Formula, Space group, System, Method, Remark, E_vac − E_VBM [eV]
Mn2CdBr6, -, 2D sheet, r²SCAN, -, 6.51
GaHgSbTe, R3m, "(11-20) slab, 8.9 Å thick", r²SCAN, -, 5.04
Sn2Se3Te, Pmn2_1, "2D sheet, 1-layer slab", BEEF-vdW, doubtful, 5.62
FeRbCs2F6, Fm-3m, "(1 1 0) slab, 13.0 Å thick", HISS, -, 8.21
Ga2InTeSe2, Cm, "2D sheet, 2 ML", PBEsol+D3(BJ), doubtful, 5.09
HfSiC2, Pmc2_1, "(0 1 0) slab, 18.6 Å thick", GGA-PBEsol, -, 3.68
Sn2CaTe3, P-3m1, "(10-10) slab, 15.4 Å thick", r2SCAN+rVV10, -, 4.95
LaAgF4, P4/mmm, "(101) surface, 13.2 Å film", HSE, -, 7.58
Ag2ClBr, Fmm2, "(100) surface, 11.2 Å film", LDA, -, 6.32
Ag2TeI6, -, 2D sheet, PBEsol+D3, -, 5.62
CdSeO4, Pmn2_1, "(1 0 0) slab, 13.1 Å thick", GGA-PBEsol, -, 7.93
ZrRb2Cl4Br2, I4/m, "(1 0 1) slab, 11.9 Å thick", HSE12, -, 7.80
AlInAs2, P3m1, "(11-20) slab, 16.6 Å thick", rVV10, -, 5.07
CdBaOS, P6_3mc, "(11-20) slab, 6.3 Å thick", HISS, -, 5.65
TiZrO4, I4_1md, "(1 1 0) slab, 7.1 Å thick", GGA-PBEsol, -, 7.49
Cd2SeTe, P4/nmm, "(100) surface, 8.3 Å film", LDA, -, 5.02
ReCs3O4, I-42m, "(1 0 0) slab, 6.7 Å thick", r²SCAN, -, 2.73
AuAlS2, P42/m, "(101) surface, 12.5 Å film", WC, -, 6.02
Fr2Zn2Te3, C2/m, "(010) surface, 8.9 Å film", HSE, "doubtful: the cells may differ in a second way, such as a distortion that only some of them made, so their differences needn't come from the stated change", 4.85
PtCaP, Pmc2_1, "(1 1 0) slab, 7.7 Å thick", r2SCAN+D3(BJ), -, 3.42
As2Te3, -, 2D sheet, revTPSS, -, 4.94
CuSiAsS, R3m, "(11-20) slab, 9.4 Å thick", HISS, -, 6.01
ZnBeS2, Cm, "(0 1 0) slab, 7.2 Å thick", r²SCAN, -, 6.57
CoAs2O6, P-31m, "(11-20) surface, 9.6 Å film", HSE, not the ground state, 8.41
BaSe2O5, C2/c, "2D sheet, 2 ML", LDA, -, 6.51
CsHSe, P2_1/m, "(1 1 0) slab, 10.8 Å thick", GGA-PBEsol, -, 4.23
MgCd2O3, Cc, "(010) surface, 15.6 Å film", HSE, -, 6.42
MoO2Cl2, Cc, "sheet, 2 layers", HISS, -, 9.54
Pb2AgClBr4, C2/m, "(1 0 0) slab, 11.9 Å thick", GGA-PBEsol, -, 6.35
Pt3Zr2Se10, C2/m, "2D sheet, 2 ML", r2SCAN+rVV10, -, 5.58
Hg4ZnS5, I-4m2, "(100) surface, 6.1 Å film", HSE, -, 6.05
CrSeBr, P3m1, "2D sheet, 1-layer slab", rVV10, doubtful, 5.61